First-principles data

compound	space group	case	functional	work function [eV]
Hf$_{5}$N$_{4}$	No. 87	(0 0 1)-oriented surface, 9.1-Å-thick slab	HSEsol	2.83